- K3SbSe4 [R3c], Cl substituting for Se (4-fold site), 1 in 16: HSE06@PBE (remark: doubtful) theoretical widest gap near the Fermi level 0.873 eV